formula & space group & case & method & result \\
\hline
TiMoSe2Te2 & P3m1 & on the lattice of WMoSe2Te2 & PBE+D3(BJ) & average DOS within approximately ±0.2 eV of the Fermi level 0.423 states/eV per atom \\
PtSi & Fm-3m & - & PW91 & average DOS within approximately ±0.2 eV of the Fermi level 0.435 states/eV per atom; Fermi velocity averaged over the Fermi surface 9.179 10⁵ m/s \\
Sr2SnNbO6 & Pmm2 & - & DFT (PBEsol) & average DOS within approximately ±0.2 eV of the Fermi level 0.271 states/eV per atom \\
WC-type NbN & - & +2.25% biaxial strain in (0001), no Poisson relaxation & DFT (LDA) & average DOS within approximately ±0.2 eV of the Fermi level 0.137 states/eV per atom; strain energy 27.25 meV per atom; average in-plane stress (tensile positive) 17.37 GPa \\